Computed values

compound & symmetry & method & λ at the reflectance dip [nm] & dip reflectance [%] \\
\hline
Zr3NiRh2Al3 & P-62m & r²SCAN & 660 & 56 \\
Hf$_3$Co$_2$Ru & P4/mmm & r²SCAN & 600 & 44 \\
La$_4$CoPdI$_2$ & P2/m & r2SCAN+rVV10 & 610 & 32 \\
Hf$_4$Bi$_2$AsP & P$\bar{3}$m1 & r²SCAN & 480 & 43 \\
Ti2VFe3 & P4/mmm & r²SCAN & 500 & 47 \\
Y$_5$PdSe$_4$ & C2/m & r²SCAN & 400 & 17 \\
ZrFe$_6$Ge$_6$ & P6/mmm & r²SCAN & 460 & 47 \\
CaAgAuSn & F$\bar{4}$3m & r²SCAN & 460 & 56 \\
La$_5$ScSe$_6$ & C2/m & r2SCAN+rVV10 & 400 & 10 \\
Mn4AuS8 & F-43m & r²SCAN & 540 & 36 \\
LaPdPtGa & P$\bar{3}$m1 & r²SCAN & 510 & 39 \\
Ca2AgN & R3m, no. 160 & r²SCAN & 400 & 34 \\
Au$_4$Zn$_3$Ga & I4/mmm & r²SCAN & 470 & 70 \\
MoFeNiPt & I$\bar{4}$m2 & r²SCAN & 520 & 58 \\
RhGaSb & F$\bar{4}$3m & r²SCAN & 620 & 48 \\
Ti$_3$Fe$_2$In & P4/mmm & r²SCAN & 440 & 47 \\
Y6Bi5Sb & C2/m & r2SCAN+rVV10 & 400 & 40 \\
MgHfPt$_2$ & Fm$\bar{3}$m & r²SCAN & 470 & 27 \\
Sc$_4$PS$_3$ & Pm$\bar{3}$m & r²SCAN & 530 & 14 \\
HoNi2B2C & I4/mmm & r²SCAN & 500 & 47 \\
RbYbS2 & R-3m & r2SCAN+rVV10 & 620 & 12 \\
SrPF & Cmcm & r²SCAN & 450 & 9 \\
BaPtBi & C2/m & r2SCAN+rVV10 & 420 & 32 \\
La3RhAu & Cmcm & r²SCAN & 450 & 40 \\